[DD-r2SCAN] cubic Y2O3 in Ia-3, Ca on Y's site next to interstitial H, in its lowest form at each charge (remark: its two charges lie on unlike sites or axes; not checked against measurements): charge-state transition level (+/0) referenced to the VBM = 1.09 eV, pressure derivative of the (+1/0) level position above the valence-band maximum = -13 meV/GPa, ∂(E_CBM − ε(+1/0))/∂P = 42 meV/GPa